orthorhombic Re1 Se8 W3 in Imm2, orthorhombic, phosphorus substituting for selenium (P_Se) (site 4 of 4), 1 in 16 / r²SCAN+rVV10 / density of states within about 0.4 eV of the Fermi energy 0.201 states/eV per atom
(100) tetragonal Al1 In2 N3 surface in I4̄m2, tetragonal, 6.7 Å film / DFT (PBEsol) / E_surf 1.67 J m-2
MAX-phase Mo₂GaC, magnesium substituting for gallium (Mg_Ga), 1 in 8 / PET-OMat-S (machine-learned potential) / substitution energy E_sub 0.66 eV
orthorhombic Co5 La1 P3 in Cmcm, orthorhombic, arsenic substituting for phosphorus (As_P) (6-fold site), 1 in 12 / HSE06 hybrid DFT / substitution energy E_sub 0.70 eV
triclinic Ba1 P10 Si7 in P1, triclinic / HSE06 hybrid DFT (remark: doubtful: it includes the strain energy of another functional's geometry) / formation enthalpy -0.35 eV per atom
rhombohedral barium carbodiimide, lead substituting for barium (Pb_Ba), 1 in 12 / HSE06 hybrid DFT / computed widest band gap in the vicinity of the Fermi level 3.321 eV / computed E_LUMO − E_HOMO 3.321 eV
(112̄0) rhombohedral C3 Cr2 N1 Ti2 surface in R3̄m, rhombohedral, 4.4 Å film / HSE06 hybrid DFT / density of states within about 0.2 eV of the Fermi energy 0.288 states/eV per atom
(0001) hexagonal Al3 Ti4 surface in P6₃/m, hexagonal, 9.0 Å film / r2SCAN meta-GGA / E_surf 1.88 J m-2